Calculated properties

AlN, yttrium substituting for aluminum complexed with a nitrogen vacancy (Y_Al–V_N), charge -1, spin 1, about Cs symmetry, nucleus: N with 4 Al at 1.87 to 1.94 Å, 3.56 Å from the atom with the most spin, mean of 2 alike by DD-PBE0 on HSE06 geometries (remark: the ground state is unsure) -> isotropic ¹⁴N hfcc 13.7 MHz, axial part b of the ¹⁴N hyperfine interaction (A∥ = a_iso + 2b) 1.28 MHz, ¹⁴N quadrupole coupling constant e²qQ/h -0.22 MHz, net spin within the atom's Voronoi cell 0.064 electrons